{"formula": "SiC", "sg": "P63mc", "case": "V on Si's site at the quadruple Shockley stacking fault (4,4) on (0001), 4H polytype, Zhdanov numbers counted towards the Si face, charge +1, relative to its cubic site in the bulk on the polar fault's lower-energy side", "xc": "PBEsol on rescaled r2SCAN geometries (VASP)", "remark": "not checked against measurements; uncertain by about 0.01 eV from the potential step across the fault", "E_site (hexagonal stacking, 0.9 Å from the fault midplane toward the anion face) [eV]": 0.105, "segregation energy in a cubic-stacked layer 1.6 Å from the fault centre towards the cation face [eV]": 0.130, "segregation energy E_seg (negative if favorable) in locally cubic stacking, 3.5 Å from the fault center on the anion-face side [eV]": 0.057}
{"formula": "GaAs (gallium arsenide)", "sg": "F-43m", "case": "As replacing Ga at the coherent twin interface with (111) twin plane, rotation twin, q = 0, ΔE = E(defect at twin) − E(defect in bulk)", "xc": "HSE06 on r2SCAN geometries (VASP)", "remark": "not checked against measurements", "E_site (hexagonal stacking, 1.2 Å from the fault midplane toward the anion face) [eV]": -0.054, "segregation energy in a cubic-stacked layer 2.0 Å from the fault centre towards the cation face [eV]": -0.115}